First-principles data

Q: What does PET-OMat-S (machine-learned potential) give for KNiO$_2$ (I$\bar{4}$2d)?
A: The bulk modulus is 54 GPa.